Computed values

formula	space group	system	observed	theory	remark	result
Hf2N2Se	P63/mmc	(11-20) surface, 7.2 Å film	-	HISS	-	theoretical minimum vertical band gap 2.872 eV
InGaAlAs₃ (11-20)	#156	10.3 Å thick film	-	hybrid DFT (HSE06)	-	theoretical minimum vertical band gap 1.783 eV
RhNiSi4	R-3m	-	-	r2SCAN+rVV10	-	formation energy -0.44 eV/atom
TlP₅	#26	silicon atom occupying a phosphorus lattice site (site 4 of 8), 1 in every 20 substituted	-	DFT (LDA)	doubtful	total spin moment per cell 0.333 μB; largest local spin magnetic moment μ_spin 0.063 μB
In8P4As3Sb	P3m1	Ge substituting for As (site 3 of 3), 1 in 9	-	mBEEF	doubtful: it includes the strain energy of another functional's geometry	substitutional energy 1.34 eV
Al6AsSb5	Pmm2	Sn substituting for Al (site 2 of 4), 1 in 24	-	hybrid DFT (HSE06)	-	theoretical width of the largest electronic gap close to EF 1.253 eV; theoretical energy separation between the highest filled and lowest empty states 0.000 eV
perovskite YFeO₃ (001)	-	7.7 Å thick film	YFeO3 (Pnma): band gap 2.6 eV (n-type)	hybrid DFT (HSE06)	doubtful: the run may have ended in a false, metastable or unconverged electronic or spin state	theoretical band-gap energy 2.11 eV
VNiGe (010)	#11	6.1 Å thick film	-	DFT (LDA)	doubtful: it includes the strain energy of another functional's geometry	γ_surf 2.45 J m-2